We ran r2SCAN on the (110) surface of V2WFe (space group Fm-3m) (6.2 Å film) (remark: doubtful: the reference from which the result counts may be unsound) and found that its surface energy is 2.64 J/m^2.
We ran PET-OMat-S (machine-learned potential) on the (10-10) surface of Nb6CN2 (space group P-31m) (18.4 Å film) and found that its surface energy is 2.39 J/m^2.
When a (001) slab of InAl8 (space group I4/mmm) (4.0 Å thick) is calculated with vdW-DF2 (remark: doubtful: it includes the strain energy of another functional's geometry), the surface energy is 0.40 J/m^2.
We ran r2SCAN+rVV10+SOC on a (010) slab of HfPdSi2 (space group Pmc21) (20.9 Å thick) (remark: doubtful: it includes the strain energy of another functional's geometry) and found that its surface energy is 2.82 J/m^2.
We ran LDA on a (001) slab of HfPtGe (space group Pnma) (15.3 Å thick) (remark: doubtful: it includes the strain energy of another functional's geometry) and found that its surface energy is 2.46 J/m^2.
When a (10-10) slab of delafossite silver indium oxide (3.8 Å thick) is calculated with r2SCAN, the surface energy is 1.50 J/m^2.
We ran HSE06 on the (110) surface of TaW2Mo (space group P4mm) (4.5 Å film) (remark: doubtful: it includes the strain energy of another functional's geometry) and found that its surface energy is 3.41 J/m^2.
When a (110) slab of AuSnBi (space group F-43m) (9.7 Å thick) is calculated with vdW-DF-C09, the surface energy is 0.74 J/m^2.
We ran HSE06 on a (100) slab of PtAu3In2 (space group C2/m) (12.7 Å thick) (remark: doubtful: it includes the strain energy of another functional's geometry) and found that its surface energy is 0.87 J/m^2.
We ran SevenNet-l3i5 (machine-learned potential) on a (110) slab of VHfTaC3 (space group I4mm) (6.6 Å thick) and found that its surface energy is 1.78 J/m^2.
When a (110) slab of Ru2GeSi (space group Fm-3m) (6.3 Å thick) is calculated with HSE06 (remark: doubtful: it includes the strain energy of another functional's geometry), the surface energy is 1.74 J/m^2.
We ran PBEsol on a (11-20) slab of Ga3BN3P (space group P3m1) (6.4 Å thick) and found that its surface energy is 1.47 J/m^2.
We ran r2SCAN on a (100) slab of NaBGeO4 (space group I-4) (7.2 Å thick) and found that its surface energy is 0.92 J/m^2.
We ran LDA on the (110) surface of Zr5Zn4Ga (space group P4/mmm) (8.7 Å film) (remark: doubtful: it includes the strain energy of another functional's geometry) and found that its surface energy is 1.84 J/m^2.
When a (010) slab of copper(III) oxide (space group Fdd2) (8.9 Å thick) is calculated with HSE06, the surface energy is 1.29 J/m^2.
When a (001) slab of Ca2W2N5 (space group C2/m) (11.4 Å thick) is calculated with PBEsol, the surface energy is 0.78 J/m^2.